DFT results

At the r²SCAN+rVV10 level, tetragonal Pd$_2$AuBi in P4/mmm, tetragonal shows a magnetic moment of 0.0 μ_B/atom.

At the r²SCAN+rVV10 level, orthorhombic Er$_4$GeTe$_3$ in Cmmm, orthorhombic (remark: 4f moments left out) shows a magnetic moment of 0.0 μ_B/atom.

According to r²SCAN, hexagonal Al$_2$C in P6$_3$/mmc, hexagonal has a magnetic moment of 0.0 μ_B/atom.

According to r²SCAN, 3R β-CuSCN in R3m has a magnetic moment of 0.0 μ_B/atom.

At the r²SCAN level, K2Nb3F9 in P-1 shows a magnetic moment of 0.0 μ_B/atom.

According to r²SCAN, tetragonal Ni$_3$RhAl$_4$ in P4/mmm, tetragonal has a magnetic moment of 0.0 μ_B/atom.

According to r²SCAN+rVV10, rhombohedral YHfN$_2$ in R$\bar{3}$m, rhombohedral has a magnetic moment of 0.0 μ_B/atom.

At the r²SCAN+rVV10 level, KZn₄As₂P in R3̄m shows a magnetic moment of 0.0 μ_B/atom.

At the r²SCAN+rVV10 level, orthorhombic Na$_2$RuONBr$_5$ in Pnma, orthorhombic shows a magnetic moment of 0.0 μ_B/atom.

According to r²SCAN, La2Ir2Si in C2/c has a magnetic moment of 0.0 μ_B/atom.

According to HSE, NdAlGe2O7 in P21/c (remark: 4f moments left out) has a magnetic moment of 0.0 μ_B/atom.

According to DFT-LDA, alpha-Ta$_3$Ge has a magnetic moment of 0.0 μ_B/atom.